First-principles data

CsCaP (cesium calcium phosphide) (P4/nmm, no. 129), under biaxial strain of +1% in the (001) plane | PBEsol | lowest q = 0 optical phonon frequency ν_opt (minus sign if imaginary): 47.74 cm⁻¹ | one-third of the trace of the high-frequency dielectric tensor: 6.049 | isotropically averaged refractive index n(λ → ∞): 2.459 | extraordinary minus ordinary refractive index: -0.026
HfSiSe4 (I41/amd) | r2SCAN | lowest q = 0 optical phonon frequency ν_opt (minus sign if imaginary): -37.86 cm⁻¹ | one-third of the trace of the high-frequency dielectric tensor: 9.614 | isotropically averaged refractive index n(λ → ∞): 3.101
MgHfN2 (magnesium hafnium nitride) (R-3m, no. 166), at a pressure of 10 GPa | PBEsol | lowest q = 0 optical phonon frequency ν_opt (minus sign if imaginary): 182.8 cm⁻¹
TiOsCoGa (F-43m), on the lattice of TiFeCoGa | SevenNet-0 (machine-learned potential) | lowest q = 0 optical phonon frequency ν_opt (minus sign if imaginary): 129.4 cm⁻¹
Sr-Pt-Au-Zn compound SrPtAuZn (R3m, no. 160) | MACE-MPA-0 (machine-learned potential) | lowest q = 0 optical phonon frequency ν_opt (minus sign if imaginary): 74.42 cm⁻¹
Nb-Ir-Co compound Nb2IrCo3 (R-3m, no. 166), using the Zr2IrCo3 cell parameters | HSE06 (remark: doubtful: the cells may be in different spin or electronic states, so their differences needn't come from the stated change) | lowest q = 0 optical phonon frequency ν_opt (minus sign if imaginary): 93.51 cm⁻¹
InGa2AlAs4 (P3m1) | PBEsol | lowest q = 0 optical phonon frequency ν_opt (minus sign if imaginary): 39.21 cm⁻¹ | direction-averaged lattice contribution to the thermal conductivity at 300 K: 16.15 W m-1 K-1 | lattice thermal conductivity perpendicular to the c axis at 300 K: 18.52 W m-1 K-1 | κl,avg (300 K, no isotope scattering): 16.27 W m-1 K-1
La-Ni-Sn compound La2Ni3Sn (P-6m2, no. 187) | SevenNet-l3i5 (machine-learned potential) | lowest q = 0 optical phonon frequency ν_opt (minus sign if imaginary): 61.13 cm⁻¹
TaGa (Cmcm) | PBEsol | lowest q = 0 optical phonon frequency ν_opt (minus sign if imaginary): 78.93 cm⁻¹
ordered Cs0.5K0.5LiS (P4mm, no. 99) | PBEsol | lowest q = 0 optical phonon frequency ν_opt (minus sign if imaginary): 76.14 cm⁻¹ | one-third of the trace of the high-frequency dielectric tensor: 4.008 | isotropically averaged refractive index n(λ → ∞): 2.002 | extraordinary minus ordinary refractive index: -0.033
MgSnCl6 (magnesium tin chloride) (R-3, no. 148) | r2SCAN | lowest q = 0 optical phonon frequency ν_opt (minus sign if imaginary): 95.20 cm⁻¹
AuPbAs (gold lead arsenide) (P3m1, no. 156), using the AuSnAs cell parameters | r2SCAN | lowest q = 0 optical phonon frequency ν_opt (minus sign if imaginary): 85.85 cm⁻¹
Ta-Pt-Al compound TaPt6Al (P4/mmm, no. 123) | PBEsol | lowest q = 0 optical phonon frequency ν_opt (minus sign if imaginary): 87.84 cm⁻¹
PtZnIn (F-43m) | r2SCAN | lowest q = 0 optical phonon frequency ν_opt (minus sign if imaginary): 133.1 cm⁻¹ | conduction-electron mean free path at 300 K: 13.72 nm
CuZnGaSe3 (copper zinc gallium selenide) (Cm, no. 8) | PBEsol | lowest q = 0 optical phonon frequency ν_opt (minus sign if imaginary): 56.93 cm⁻¹
Sn5Ge4C3 (P3m1, no. 156) | PET-OMAD-S (machine-learned potential) | lowest q = 0 optical phonon frequency ν_opt (minus sign if imaginary): -30.54 cm⁻¹